Computed values

Formula & Symmetry & System & Functional & Volume [Å^3/atom] \\
\hline
trigonal HfS4Se2V2 & P-3m1 & - & rVV10 & 20.7 \\
rhombohedral Al4AsNSb2 & R3m & - & GGA-PBEsol & 22.4 \\
LiAuH2 & R-3m & -1.5% uniaxial strain along [0001] & r2SCAN meta-GGA & 10.5 \\
tetragonal GeTa & I4_1md & - & PET-OMat-S (machine-learned potential) & 18.1 \\
triclinic AsGa2InP2 & P1 & - & HSE06 hybrid DFT & 22.9 \\
rhombohedral Na2O6SeSi & R3 & (11-20) plane strained biaxially by +2.25% & r2SCAN+D4 & 10.8 \\
CaVO3 & Cmcm & - & r2SCAN meta-GGA & 16.7 \\
monoclinic AgAlSSe & Pm & - & r2SCAN+D3(BJ) & 22.1 \\
trigonal AlCuW & P3_112 & - & r2SCAN+D3(BJ)+SOC & 14.0 \\
TiPdS2 & R-3m & - & PET-OMat-S (machine-learned potential) & 18.3 \\
triclinic Br3INV & P-1 & - & DFT-LDA & 26.6 \\
AuAlS2 & R-3m & - & GGA-PBEsol & 19.1 \\